DFT results

Calculations on gaseous SnCl3(OiPr) (name: trichloro(isopropoxo)tin) with r2SCAN-D4//ωB97X-D3(BJ) (remark: not checked against measurements) yield a first vertical ionization energy of 10.05 eV, a vertical first electron affinity of 0.92 eV, an adiabatic electron affinity of 2.35 eV and an anion VDE of 3.48 eV.
With PBE0-D3(BJ)//ωB97X-D3(BJ), we obtain for gaseous Ir(MeCp)(cod) (name: (1,5-cyclooctadiene)(methylcyclopentadienyl)iridium) (remark: not checked against measurements) a first vertical ionization energy of 6.96 eV and an IP_ad of 6.53 eV.
With ωB97M-V//ωB97X-D3(BJ), we obtain for gaseous SiMe2F (name: fluorodimethylsilicon) (remark: not checked against measurements) a first vertical ionization energy of 7.78 eV, an IP_ad of 6.60 eV, a vertical first electron affinity of 0.57 eV and an anion VDE of 1.75 eV.
Calculations on gaseous AlMe2(NHMe) (name: dimethyl(methylamido)aluminium) with r2SCAN-D4//ωB97X-D3(BJ) (remark: this method's mean absolute error is over its lab check's limit) yield a first vertical ionization energy of 8.50 eV.
With PBE0-D3(BJ)//ωB97X-D3(BJ), we obtain for gaseous MoO2(NEtMe) (name: (ethylmethylamido)dioxomolybdenum) (remark: not checked against measurements) a first vertical ionization energy of 8.27 eV, an IP_ad of 7.90 eV, a vertical first electron affinity of 1.27 eV, an adiabatic electron affinity of 1.41 eV and an anion VDE of 1.45 eV.
Calculations on gaseous dmbd (name: 2,3-dimethyl-1,3-butadiene) with B2GP-PLYP-D3(BJ)//ωB97X-D3(BJ) yield a first vertical ionization energy of 8.70 eV and an IP_ad of 8.44 eV.
Calculations on gaseous AlBr3(CO) (name: tribromo(carbonyl)aluminium) with PBE0-D3(BJ)//ωB97X-D3(BJ) (remark: not checked against measurements) yield a first vertical ionization energy of 10.05 eV, an IP_ad of 9.81 eV, a vertical first electron affinity of 0.67 eV, an adiabatic electron affinity of 1.85 eV and an anion VDE of 2.94 eV.
With r2SCAN-D4//ωB97X-D3(BJ), we obtain for gaseous CoI(CO) (name: carbonyliodocobalt) (remark: not checked against measurements; the double hybrid and the other functionals disagree) a first vertical ionization energy of 8.55 eV.
Calculations on gaseous Si(NEt2)(OMe)2 (name: (diethylamido)dimethoxosilicon) with B2GP-PLYP-D3(BJ)//ωB97X-D3(BJ) (remark: not checked against measurements) yield a first vertical ionization energy of 6.93 eV, an IP_ad of 5.41 eV, a vertical first electron affinity of 0.29 eV, an adiabatic electron affinity of 1.21 eV and an anion VDE of 2.04 eV.
With r2SCAN-D4//ωB97X-D3(BJ), we obtain for gaseous Mo(iPrCp)2 (name: bis(isopropylcyclopentadienyl)molybdenum) a first vertical ionization energy of 5.71 eV and an IP_ad of 5.61 eV.
With r2SCAN-D4//ωB97X-D3(BJ), we obtain for gaseous SnOCl2 (name: dichlorooxotin) (remark: not checked against measurements) a first vertical ionization energy of 10.26 eV, an IP_ad of 9.84 eV, a vertical first electron affinity of 1.67 eV, an adiabatic electron affinity of 3.13 eV and an anion VDE of 3.99 eV.
Calculations on gaseous O3 (name: ozone) with CCSD(T)//ωB97X-D3(BJ) yield a first vertical ionization energy of 12.72 eV and an adiabatic electron affinity of 2.33 eV.